| formula | symmetry | theory | remark | net moment [μB/atom] | lab value |
|---|---|---|---|---|---|
| chalcopyrite silver aluminum ditelluride | - | HSE06 | - | 0.00 | - |
| LaSiTe3 | R-3 | r2SCAN+rVV10 | - | 0.00 | - |
| Bi2Si3O9 | P6_3/m | r²SCAN | - | 0.00 | - |
| Au2SiSe3 | P2_1/c | r²SCAN | - | 0.00 | - |
| Li2RuO3 | C2/m | HSE06 | - | 0.33 | - |
| FeCo4Ni4 | P-3m1 | r²SCAN | - | 1.43 | - |
| VBO4 | I-4 | r2SCAN+rVV10 | - | 0.00 | - |
| Ni3Zn | I4/mmm | r²SCAN | - | 0.39 | - |
| Sc3Co8Sn | P3m1 | r²SCAN | - | 0.94 | - |
| ZrSnTe | P4/nmm | r²SCAN | - | 0.00 | - |
| KV4O8 | I4/m | r²SCAN | - | 0.38 | - |
| ErIrIn | P-62m | r²SCAN | 4f moments left out | 0.00 | - |
| TbCuGe | P6_3mc | r²SCAN | 4f moments left out | 0.00 | - |
| strontium hydride iodide | P4/nmm | r2SCAN+rVV10 | - | 0.00 | - |
| AgCdInS3 | Cm | r2SCAN+rVV10 | - | 0.00 | - |
| AlB2-type MnB2 | P6/mmm | r²SCAN | - | 0.00 | saturation moment per atom 0.19 μB (per Mn atom, corrected for Mn3B4 impurity) |
| ZnInPS | R3m | r²SCAN | - | 0.00 | - |
| CaB2C6 | Cmmm | r²SCAN | - | 0.00 | - |
| antipovite (Cu5O2(PO4)2) | - | r2SCAN+U | - | 0.00 | - |
| Ba3CrS5 | P63/mcm | r²SCAN | - | 0.00 | - |
| CaZrN2 | I4_1/amd | r²SCAN | - | 0.00 | - |
| cubic lanthanum gallium oxide | - | r²SCAN | - | 0.00 | - |
| NaGa5O8 | Cm | HSE06 | - | 0.00 | - |
| YNbGe | P4/nmm | revTPSS | the magnetic order is undecided | 0.19 | - |